V5P3 in P6_3/mcm, neutral vacancy on the vanadium sublattice (15-fold site), 32-atom cell | HSE06 | N(E) within ~0.4 eV of E_F: 0.558 states/eV per atom
Ta2Fe3Ni in R-3m, Mo substituting for Ta, 1 in 8 | PBEsol | N(E) within ~0.4 eV of E_F: 1.092 states/eV per atom | DOS spin polarization near E_F: 9.16 % | M_tot per cell: 12 μ_B | maximum site-projected spin moment: 1.262 μ_B
Ni3Ge2 (10-11) surface in R-3m, 8.3 Å film | HISS | work function φ: 4.74 eV
Ca5ZnIn4 in P4/mmm, (110) surface, 10.7 Å film | BEEF-vdW (remark: doubtful: the cells may differ in a second way, such as a distortion that only some of them made, so their differences needn't come from the stated change) | work function φ: 3.36 eV
Si2CGe (100) surface in Fmm2, 3.5 Å film | TM | VBM depth below vacuum: 4.68 eV
Ru3Sn2S2 in R-3m | PBEsol | N(E) within ~0.4 eV of E_F: 0.997 states/eV per atom
LaCrSe3 in Pnma | HSE06 | net magnetization: 0.60 μ_B/atom
CrSCl in Pmmn, two-dimensional crystal, 2 layers | HLE17 | electron affinity: 8.34 eV
Hf2Fe3Sn in P63/mmc, neutral Fe vacancy, 36-atom cell | r2SCAN+rVV10 | N(E) within ~0.4 eV of E_F: 0.628 states/eV per atom | DOS spin polarization near E_F: -16.97 % | maximum site-projected spin moment: 2.579 μ_B
BaMgLa2O5 in Immm | HSE06 | theoretical band gap E_g: 4.08 eV
Cu2MnGeSe4 in I-42m, neutral Se-on-Ge antisite, 32-atom cell | r2SCAN | mean outward displacement of first-shell atoms from the defect site: 0.186 angstrom | greatest distance moved by any host atom: 0.188 angstrom
YRuGa3 in Pm-3m | r2SCAN+rVV10 | N(E) within ~0.4 eV of E_F: 0.390 states/eV per atom